First-principles data

CsYSnCl6 (P312); PET-OMAD-S (machine-learned potential); mean atomic volume 36.5 Å³ per atom
GaAlPSb (Pmm2, #25), +2% biaxial strain parallel to (010); DFT-r2SCAN; mean atomic volume 25.2 Å³ per atom
Nb6Cu3Ag (Amm2, #38), -1.5% biaxial strain parallel to (010); DFT-r2SCAN; mean atomic volume 15.9 Å³ per atom
Nb3N (P-6m2); rMS-RPBEl; mean atomic volume 14.9 Å³ per atom
CdV4GaC2 (P-6m2, #187); r2SCAN+SOC; mean atomic volume 12.5 Å³ per atom
Ag3Te2 (P4mm, #99); AM05; mean atomic volume 23.8 Å³ per atom
Ag2SnTe3 (Cmc21, #36); DFT (LDA); mean atomic volume 31.9 Å³ per atom
Ta4SiCN2 (Pmm2, #25); optB88-vdW; mean atomic volume 12.6 Å³ per atom
TaNb2Sn3Se6 (P-62m, #189); DFT-r2SCAN; mean atomic volume 23.7 Å³ per atom
Zr2AuCu (P4/mmm, #123); DFT-HSE06; mean atomic volume 18.7 Å³ per atom
In3GaS4Te2 (Cm, #8); DFT-PBEsol; mean atomic volume 29.6 Å³ per atom
BaRu2Sb2 (I4/mmm, #139); HISS; mean atomic volume 23.7 Å³ per atom
ZrTiCo2Cu2In2 (P-4m2), +1.6% biaxial strain in the (110) plane; DFT-HSE06; mean atomic volume 15.1 Å³ per atom
YLu3Al4 (Im-3m, #229); DFT-HSE06; mean atomic volume 22.1 Å³ per atom
ScAu2Cd (Fm-3m, #225); DFT-PBEsol; mean atomic volume 18.4 Å³ per atom
V4CrNi (P4/mmm); HSEsol; mean atomic volume 11.9 Å³ per atom